- tetragonal ordered Sc0.5In0.5N (P4/nmm, No. 129), (001)-plane biaxial strain: +1.5%: PBEsol on HSE06 bands with spin–orbit coupling 300 K electron mobility, perpendicular to the plane of strain 0.001 cm²/(V s), Tr(μh)/3 at T = 300 K 91.17 cm²/(V s), ⟨μh⟩ in the strained plane (300 K) 77.03 cm²/(V s), μp normal to the strained plane at 300 K 119.5 cm²/(V s)
- rhombohedral ordered AlP0.5Sb0.5 (R3m, No. 160), (0001)-plane biaxial strain: -1.2%: PBEsol on HSE06 bands with spin–orbit coupling (remark: doubtful) 300 K electron mobility, perpendicular to the plane of strain 390.3 cm²/(V s), Tr(μh)/3 at T = 300 K 673.7 cm²/(V s), ⟨μh⟩ in the strained plane (300 K) 947.6 cm²/(V s), μp normal to the strained plane at 300 K 125.9 cm²/(V s)
- trigonal GaBP2 (P3m1, No. 156), (10-10)-plane biaxial strain: +1.6%: PBEsol on HSE06 bands with spin–orbit coupling (remark: doubtful) 300 K electron mobility, perpendicular to the plane of strain 358.3 cm²/(V s)